DFT results

When Ca₄MgS₂Te₃ (#44) is calculated with DFT (LDA) (remark: doubtful: the cell and its end members may not have kept one structure), the formation energy referenced to the Immm phases of Ca₄MgS₅ and Ca₄MgTe₅ is 62.58 meV/atom.